DFT results

## tetragonal Pt4Cu3Zn (I4/mmm, no. 139)
DFT-r2SCAN results
maximum ρλ over the transport axes: 14.1 ×10⁻¹⁶ Ω m²